Simulation summary

r2SCAN+rVV10 gives Ca-Hf co-doped wurtzite GaN with 16.7% Ca and 16.7% Hf on the cation sites (ε = 0% (biaxial), (0001) film, Ga₃₂Ca₈Hf₈N₄₈ SQS supercell, collective wurtzite-to-wurtzite inversion via the layered-hexagonal geometry) (remark: this method missed its lab check; real films switch at far lower fields) an Ec (intrinsic, max. path slope, forward) of 27.1 MV/cm and an intrinsic coercive field from the maximum slope of the switching path, backward of 28.0 MV/cm. DFT (r2SCAN) gives polar orthorhombic (Pca21) ZrO2 with Ca on 6.25% of the cation sites and Nb on 12.5% of the cation sites (stress-free, one quasi-random Zr26Nb4Ca2O64 cell, uniform polarization reversal through the tetragonal structure) (remark: the same calculation in r2SCAN+rVV10 missed its lab check; real films switch at far lower fields) an Ec (intrinsic, max. path slope, forward) of 9.0 MV/cm and an intrinsic coercive field from the maximum slope of the switching path, backward of 9.2 MV/cm. r2SCAN+rVV10 predicts that polar orthorhombic ZrO₂ (space group 29) with cation-site Er at 6.25% and compensating O vacancies on 1.56% of the O sublattice ((111) film, 0% biaxial strain, Zr₃₀Er₂O₆₃ SQS cell, homogeneous polarization switching with polar and spacer layers interchanged) (remark: this method missed its lab check; real films switch at far lower fields) has an Ec (intrinsic, max. path slope, forward) of 7.6 MV/cm and an intrinsic coercive field from the maximum slope of the switching path, backward of 6.1 MV/cm. r2SCAN+rVV10 predicts that Al₀.₇₅Sc₀.₂₅N (wurtzite), O content 6.25% of anion sites, compensating cation vacancies 2.08% of cation sites (ε = -3% (biaxial), (0001) film, Al₃₅Sc₁₂N₄₅O₃ SQS supercell, collective wurtzite-to-wurtzite inversion via the layered-hexagonal geometry) (remark: this method missed its lab check; real films switch at far lower fields) has an Ec (intrinsic, max. path slope, forward) of 40.5 MV/cm and an intrinsic coercive field from the maximum slope of the switching path, backward of 40.5 MV/cm. r2SCAN+rVV10 predicts that wurtzite Al₀.₆₇Sc₀.₃₃N in which Zn replaces 2.08% of the cations and O replaces 2.08% of the anions (no applied stress, one quasirandom Al₃₁Sc₁₆ZnN₄₇O supercell, single-domain homogeneous reversal by way of the h-BN-type structure) (remark: this method missed its lab check; real films switch at far lower fields) has an Ec (intrinsic, max. path slope, forward) of 11.7 MV/cm and an intrinsic coercive field from the maximum slope of the switching path, backward of 11.3 MV/cm. DFT-LDA gives polar orthorhombic Hf₀.₅Zr₀.₅O₂ (space group 29) with cation-site Be at 3.12% and compensating O vacancies on 1.56% of the O sublattice ((111)-oriented film at 0% epitaxial strain, biaxial, one Zr₁₆Hf₁₅BeO₆₃ special quasirandom structure, uniform switching through the Pbcm phase, oxygen ions passing through the cation planes) (remark: the same calculation in r2SCAN+rVV10 missed its lab check; real films switch at far lower fields) an Ec (intrinsic, max. path slope, forward) of 15.3 MV/cm and an intrinsic coercive field from the maximum slope of the switching path, backward of 15.4 MV/cm. DFT (r2SCAN) gives cerium-doped HfO₂ in the polar Pca2_1 phase, Ce on 12.5% of cation sites ((111)-oriented film at -2% epitaxial strain, biaxial, one Hf₂₈Ce₄O₆₄ special quasirandom structure, uniform switching through the Pbcm phase, oxygen ions passing through the cation planes) (remark: the same calculation in r2SCAN+rVV10 missed its lab check; real films switch at far lower fields) an Ec (intrinsic, max. path slope, forward) of 16.9 MV/cm and an intrinsic coercive field from the maximum slope of the switching path, backward of 16.0 MV/cm. DFT-LDA gives wurtzite ZnO alloyed with Be at 8.33% of the cation sites (ε = +1% (biaxial), (0001) film, Zn₄₄Be₄O₄₈ SQS supercell, collective wurtzite-to-wurtzite inversion via the layered-hexagonal geometry) (remark: the same calculation in r2SCAN+rVV10 missed its lab check; real films switch at far lower fields) an Ec (intrinsic, max. path slope, forward) of 28.3 MV/cm and an intrinsic coercive field from the maximum slope of the switching path, backward of 28.3 MV/cm.